Calculated properties

Within r2SCAN, anatase TiO₂ is found to have a lattice constant a of 3.786 Å, a lattice constant c of 9.591 Å, a density of 3.858 g/cm³, a mean distance to the nearest neighbour of 1.937 Å, a shortest distance from O to its first shell of neighbours of 1.937 Å and a longest distance from O to its first shell of neighbours of 1.989 Å. In the lab, it shows a = 3.784, c = 9.515 Å (anatase) and a density of 3.87 g/cm³ (anatase, specific gravity).

Within PBEsol+D3(BJ), KAuO2 (space group C2/m) is found to have a calculated smallest direct gap of 1.514 eV.

Within r2SCAN, SrNbIr2Al (space group I-4m2) is found to have a volume of 20 Å³/atom.

Within HSE06, CsVSe₃ (space group #20) (remark: without LO-TO splitting) is found to have a highest zone-center phonon of 388 cm-1.

Within HSE06, In₃AlSbN₃ (space group #25) is found to have a shear modulus (Hill average) of 44.75 GPa, a Young's modulus (Hill average) of 117.8 GPa, a Poisson's ratio (Hill average) of 0.316, a longitudinal speed of sound in a polycrystal of 5.166 km/s, a transverse speed of sound in a polycrystal of 2.679 km/s and an elastic Debye temperature of 341.8 K.

ScAlN₂ (space group #123) ((001) in-plane biaxial strain of -0.8%) was studied in N12, where its energy relative to the unstrained cell equals 2.008 meV/atom and its mean in-plane stress, positive in tension equals -3.986 GPa.

Within LDA, BaLu₂Se₄ (space group #227) is found to have a calculated band gap of 1.9 eV.

Al₃PTe₂ (space group #139) was studied in HSE06 (remark: doubtful: it relaxed to a cell whose proportions differ from the given one's by over 8%; without LO-TO splitting), where its highest zone-center phonon equals 415 cm-1.